formula  space group  theory  result
Rh₅Ge₂As  Pbam  r2SCAN  volume per atom 14.4 Å^3/atom
K₂Co(C₂O₄)₂·6H₂O  P2₁/c  r²SCAN+U+rVV10  nearest-neighbour bond length d(H–O) 0.97 angstrom; nearest-neighbour bond length d(C–O) 1.24 angstrom; nearest-neighbour bond length d(Co–O) 2.06 angstrom; nearest-neighbour bond length d(K–O) 2.74 angstrom
CaHfIrO₆  P3̄1c  r2SCAN  average QTAIM atomic volume of Ca 12.3 Å^3; average QTAIM atomic volume of Hf 10.1 Å^3; average QTAIM atomic volume of Ir 10.6 Å^3; average QTAIM atomic volume of O 14.5 Å^3
Ag₂Au₉Sn  P4/mmm  r2SCAN  Im ε_inter at ħω = 0.5 eV 118; Im ε_inter at ħω = 0.75 eV 46; Im ε_inter at ħω = 1 eV 23; Im ε_inter at ħω = 1.25 eV 13; Im ε_inter at ħω = 1.5 eV 10; Im ε_inter at ħω = 2 eV 8.0
Sc₄PdInGa₂  R3̄m  r2SCAN  3d-projected electron count per Sc site in the occupied bands 1.8; occupied Sc 3d band centre relative to E_F -2.04 eV; 4d-projected electron count per Pd site in the occupied bands 9.3; occupied Pd 4d band centre relative to E_F -3.59 eV; 5s-projected electron count per In site in the occupied bands 1.2; occupied In 5s band centre relative to E_F -6.27 eV
MgTi₂Mo  P4/mmm  r2SCAN  L* value 78; redness (a*) -1; CIELAB b* 2; chroma C* 3
RbHoSe2  R-3m  r²SCAN+rVV10  nearest-neighbour bond length d(Ho–Se) 2.86 angstrom; nearest-neighbour bond length d(Rb–Se) 3.40 angstrom
Sc₄AsPTe₂  P2/m  r2SCAN  ρ × λ (worst axis) 45.7 ×10⁻¹⁶ Ω m²
Sr2Au3Sn4Bi  P-4m2  r2SCAN  optical absorption per unit volume of a small spherical particle in water between 400 and 700 nm 15 μm²/μm³; optical absorption per unit volume of a small spherical particle in water between 700 and 1350 nm 5.0 μm²/μm³
Cs₃MnF₆  I4/mmm  HSE06  calculated bandgap energy 3.47 eV
Ba₂InF₈  P1̄  r2SCAN  E_hull 70 meV per atom; cohesive energy (E_coh) 4.52 eV per atom; mass per unit volume 5.14 g/cc
Sr(ClO3)2  Fdd2  r2SCAN  electron effective mass for density of states calculations 3.6 m₀; effective conduction band density of states (300 K) 1.7e+20 cm^-3; CB1–CB2 separation 0.00 eV; effective hole mass 8.4 m₀; m_dh* 11 m₀; 300 K effective density of valence-band states N_V 9.5e+20 cm^-3
ScTa₂Ru  Immm  r2SCAN  ΔH_f -0.27 eV per atom
LaNi2Au3  P6/mmm  r2SCAN  electric field gradient V_zz at La 9.00 ×10²¹ V/m²; lanthanum electric field gradient (EFG) asymmetry parameter 0.00; modulus of the lanthanum nuclear quadrupole coupling e²Qq/h 44.8 MHz; highest pure quadrupole resonance frequency of lanthanum 9.60 MHz; electric field gradient V_zz at Ni -0.90 ×10²¹ V/m²; nickel electric field gradient (EFG) asymmetry parameter 0.00
Ag₂Zn₅  R3̄m  r2SCAN  ΔH_f 0.03 eV per atom
Pd₄AuAs  C2/m  r2SCAN  Drude plasma energy ħΩ_p 3.65 eV; RMS Fermi velocity 4.57 ×10⁵ m/s; interconnect figure of merit ρλ 17.9 ×10⁻¹⁶ Ω m²; minimum unscreened plasma frequency 2.89 eV; maximum Drude plasma frequency 4.34 eV; product of bulk resistivity and mean free path (ρ_0λ) along the optimal axis 13.3 ×10⁻¹⁶ Ω m²